DFT results

Q: What does CCSD(T)//ωB97X-D3(BJ) give for the gas-phase DEA channel CoF2(NH2) + e⁻ → CoF2⁻ + NH2 (remark: not checked against measurements; spin-contaminated)?
A: The 0 K thermochemical limit for the reaction is -0.17 eV.

Q: What does ωB97M-V//ωB97X-D3(BJ) give for the reaction Pd(CO)4(g) + e⁻ → Pd(CO)3(g) + CO⁺(g) + 2e⁻ (remark: not checked against measurements)?
A: The 0 K thermochemical limit for the reaction is 14.58 eV.

Task: estimate the ωB97M-V//ωB97X-D3(BJ) result for the gas-phase dissociative electron attachment e⁻ + InMe2(acac) → InMe(acac) + CH3⁻ (acac: acetylacetonato) (remark: not checked against measurements).
Answer: 0 K thermochemical limit for the reaction 2.80 eV

Q: What does ωB97M-V//ωB97X-D3(BJ) give for the electron-impact fragmentation of GeF3(OH) gas into the positive ion GeF3⁺ and the negative ion OH⁻ (remark: not checked against measurements)?
A: The 0 K thermochemical limit for the reaction is 12.75 eV.

Q: What does r2SCAN-D4//ωB97X-D3(BJ) give for the gas-phase ion-pair formation e⁻ + Li(MeCp) → Li⁺ + MeCp⁻ + e⁻ (remark: not checked against measurements)?
A: The 0 K thermochemical limit for the reaction is 7.17 eV.

Q: What does PBE0-D3(BJ)//ωB97X-D3(BJ) give for the gas-phase reaction e + TiBr4 → TiBr3 + Br⁺ + 2e (remark: not checked against measurements)?
A: The 0 K thermochemical limit for the reaction is 14.90 eV.

Task: estimate the PBE0-D3(BJ)//ωB97X-D3(BJ) result for the gas-phase dissociative electron attachment e⁻ + SnEt4 → SnEt3 + C2H5⁻ (remark: not checked against measurements).
Answer: 0 K thermochemical limit for the reaction 3.03 eV

Task: estimate the r2SCAN-D4//ωB97X-D3(BJ) result for the gas-phase dissociative ionization e⁻ + Hf(NMe2)2(OH)2 → Hf(NMe2)2(OH) + OH⁺ + 2 e⁻ (remark: not checked against measurements).
Answer: 0 K thermochemical limit for the reaction 18.54 eV

Q: What does r2SCAN-D4//ωB97X-D3(BJ) give for the gas-phase dissociative ionization e⁻ + InF2 → InF⁺ + F + 2 e⁻ (remark: not checked against measurements)?
A: The 0 K thermochemical limit for the reaction is 12.64 eV.

Task: estimate the r2SCAN-D4//ωB97X-D3(BJ) result for the gas-phase ion-pair formation e⁻ + GeMe2Cl2 → GeMe2Cl⁺ + Cl⁻ + e⁻ (remark: not checked against measurements).
Answer: 0 K thermochemical limit for the reaction 7.64 eV

Task: estimate the ωB97M-V//ωB97X-D3(BJ) result for the gas-phase dissociative electron attachment e⁻ + AlMe2(dmp) → AlMe(dmp) + CH3⁻ (dmp: 3-dimethylaminopropyl) (remark: not checked against measurements).
Answer: 0 K thermochemical limit for the reaction 3.75 eV

Q: What does PBE0-D3(BJ)//ωB97X-D3(BJ) give for the formation of the BClI⁺/I⁻ ion pair in electron collisions with free BClI2 molecules (remark: not checked against measurements)?
A: The 0 K thermochemical limit for the reaction is 7.52 eV.

Task: estimate the B2GP-PLYP-D3(BJ)//ωB97X-D3(BJ) result for e + RhI(CO)2 → I + Rh(CO)2+ + 2e (dissociative ionization, gas phase) (remark: not checked against measurements; a ground state's spin is unsure).
Answer: 0 K thermochemical limit for the reaction 10.66 eV

Task: estimate the B2GP-PLYP-D3(BJ)//ωB97X-D3(BJ) result for the gas-phase dissociative electron attachment e⁻ + ZrCp(NMe2) → ZrCp + NMe2⁻ (remark: not checked against measurements; a ground state's spin is unsure).
Answer: 0 K thermochemical limit for the reaction 3.55 eV

Q: What does r2SCAN-D4//ωB97X-D3(BJ) give for e + RuClBr → Br + RuCl+ + 2e (dissociative ionization, gas phase) (remark: not checked against measurements)?
A: The 0 K thermochemical limit for the reaction is 11.75 eV.

Q: What does CCSD(T)//ωB97X-D3(BJ) give for e + AsO2 → O + AsO+ + 2e (dissociative ionization, gas phase) (remark: not checked against measurements)?
A: The 0 K thermochemical limit for the reaction is 11.89 eV.